compound & case & theory & remark & Nb magnetic moment (Hirshfeld) [μB] & net spin magnetization [μB] \\
\hline
one Nb atom on a free-standing graphene membrane with a N-substituted one-ring nanopore (6 C atoms missing, 6 rim atoms replaced by N) & at the site where it adsorbs & r2SCAN+rVV10 & the spin state depends on the k-mesh & 2.52 & 1.01 \\